formula & symmetry & system & method & remark & result \\
\hline
alpha-aluminum(III) oxide & - & hydrogen–vacancy defect pair ($\mathrm{H_{i}}$–$\mathrm{V_{O}}$) & HSE06 hybrid DFT & the atom fills the vacancy & M$_{tot}$ (q = +1) 0 μB \\
beta-gallium sesquioxide & C2/m & chlorine–carbon defect pair (ClO–CO) & HSE06 hybrid DFT & - & M$_{tot}$ (q = +1) 0 μB; M$_{tot}$ (q = -1) 0 μB \\
monoclinic ZrO2 & P21/c & C on O's site next to Nb on Zr's site & HSE06 hybrid DFT & C_O–Nb_Zr(+7) may not be converged & M$_{tot}$ (q = +7) 0 μB \\
wurtzite gallium mononitride & - & lithium–calcium defect pair (LiGa–CaGa) & HSE06 hybrid DFT & the host may rearrange around Ca_Ga–Li_Ga(+1) & M$_{tot}$ (q = +1) 2 μB \\
beta-Si3N4 & P63/m & C on N's site next to O on N's site & HSE06 hybrid DFT & - & M$_{tot}$ (q = +2) 0 μB; M$_{tot}$ (q = +1) 1 μB; M$_{tot}$ (q = 0) 0 μB \\
HfO2 & Pca21 & Sr on Hf's site next to Ti on Hf's site & HSE06 hybrid DFT & the host may rearrange around Sr_Hf–Ti_Hf(0) & M$_{tot}$ (q = 0) 0 μB \\
hexagonal La2O3 & P-3m1 & Si on La's site next to a vacancy of La & HSE06 hybrid DFT & the host may rearrange around Si_La–v_La(+1); Si_La–v_La can rearrange into a lower defect & M$_{tot}$ (q = +1) 1 μB \\
4H-carborundum & P6$_3$mc & silicon vacancy (VSi) & HSE06 hybrid DFT & v_Si(-4) may not be converged; v_Si can rearrange into a lower defect & M$_{tot}$ (q = -4) 0 μB \\
monoclinic hafnium zirconate & Pc & lanthanum–aluminum defect pair (LaHf–AlZr), ordered alloy structure & HSE06 hybrid DFT & the host may rearrange around Al_Zr–La_Hf(0) & M$_{tot}$ (q = 0) 0 μB \\
zinc-blende SiGe & - & hydrogen–tin defect pair ($\mathrm{H_{i}}$–$\mathrm{Sn_{Ge}}$), ordered alloy structure & HSE06 hybrid DFT & Sn_Ge–H_i(+1) can rearrange into a lower defect & M$_{tot}$ (q = +1) 0 μB \\
zinc-blende gallium monoarsenide & F$\bar{4}$3m & silicon–boron defect pair (SiGa–BGa) & HSE06 hybrid DFT & - & M$_{tot}$ (q = +1) 0 μB \\
wurtzite aluminium nitride & - & yttrium-on-aluminum substitution (YAl) & HSE06 hybrid DFT & - & M$_{tot}$ (q = +1) 1 μB; M$_{tot}$ (q = 0) 0 μB \\
Si2N2O & Cmc21 & vacancy of N next to a vacancy of Si & HSE06 hybrid DFT & v_N–v_Si(-3) can rearrange into a lower defect; v_N–v_Si(-3) may not be converged; v_N–v_Si can rearrange into a lower defect & M$_{tot}$ (q = -3) 0 μB \\
anatase (titanium(IV) oxide) & - & yttrium–nitrogen defect pair (YTi–NO) & HSE06 hybrid DFT & N_O–Y_Ti(+6) may not be converged; the host may rearrange around N_O–Y_Ti(+6) & M$_{tot}$ (q = +6) 0 μB \\
alpha-beryllium monoxide & - & boron–boron defect pair (BBe–BBe) & HSE06 hybrid DFT & B_Be–B_Be(-6) has rearranged away from the named sites; some electrons of B_Be–B_Be(-6) may be the host's own; B_Be–B_Be(-6) may not be converged & M$_{tot}$ (q = -6) 0 μB \\
diamond cubic elemental silicon & - & platinum–germanium defect pair (PtSi–GeSi) & HSE06 hybrid DFT & - & M$_{tot}$ (q = +2) 0 μB; M$_{tot}$ (q = +1) 1 μB \\